Computed values

formula; case; functional; remark; energy relative to the polar Pca21 film [meV per formula unit]
strontium-doped Hf₀.₅Zr₀.₅O₂ in the polar Pca2_1 phase, Sr on 6.25% of cation sites with compensating V_O on 3.12% of O sites; polar-phase (111) in-plane lattice, ε_∥ = 0%, this phase in its lowest-energy epitaxial orientation, single quasirandom Hf₁₅Zr₁₅Sr₂O₆₂ supercell; r2SCAN; not checked against measurements; 0.0
P42/nmc tetragonal HfO₂, Sc on 12.5% of cation sites, compensating O vacancies on 3.12% of O sites; polar-phase (001) in-plane lattice, ε_∥ = -2%, this phase in its lowest-energy epitaxial orientation, single quasirandom Hf₂₈Sc₄O₆₂ supercell; r²SCAN+rVV10; this method missed its lab check; 0.4